DFT results

Crystal; Space group; Method; Average hole effective mass (HSE06) [m_0]
KScS2; R-3m; HSE06 with spin-orbit coupling where it matters, averaged at 300 K, over all directions; 0.75